With PBEsol, we obtain for a (11-20) film of NaBiS2 (about 8 Å thick ({110} on the underlying cubic axes)) an ionisation energy of 4.80 eV. With PBEsol, we obtain for substitutional sulfur on the antimony site (next to 1 Al and 3 Ga) in InGaAlSb$_3$ (P3m1, trigonal) (1 in every 12 substituted) a lattice parameter a of 4.432 Å, a c lattice constant of 10.70 Å, a mean dopant–neighbour distance over the 4 closest atoms of 2.536 Å and a volume change per atom of -1.697 %.